DFT results

the reaction HCOOH* → HCO* + OH* on Mo(110) precovered with 1.7 (CH3)3CN per nm², 1.75 nm² cell by RPBE//rev-vdW-DF2 (remark: any barrier to entering the layer is left out) → energy of the activated complex relative to the reactant in the gas phase -0.34 eV
reaction Ru(CH2CHCHCH2)(PhEt)* → Ru(CH2CHCCH2)(PhEt)* + H* on Ru(10-15) precovered with 11.8 H per nm², 1.69 nm² cell, PhEt: ethylbenzene by RPBE//rev-vdW-DF2 → energy of the activated complex relative to the reactant in the gas phase 0.90 eV
the reaction RhCl(CO)2* → Rh(CO)2* + Cl* on Rh(111) precovered with 6.0 CH3 per nm², 1.01 nm² cell by r2SCAN+rVV10//rev-vdW-DF2 (remark: the same calculation in rev-vdW-DF2 missed its lab check on clean surfaces' barriers; the layer rearranges into a higher form than its reference, and a lower one may exist; the search may have missed a lower arrangement of the layer; any barrier to entering the layer is left out; the slab's lower magnetic state isn't used) → energy of the activated complex relative to the reactant in the gas phase -2.96 eV
reaction Ir(CH2CHCHCH2)(Cp)* → Ir(CH2CHCCH2)(Cp)* + H* on Ir(111) precovered with 1.9 (Cp) per nm², simulation cell of 1.61 nm² in the surface plane by RPBE//rev-vdW-DF2 (remark: the layer has a lower arrangement that the search missed; any barrier to entering the layer is left out) → energy of the activated complex relative to the reactant in the gas phase 1.21 eV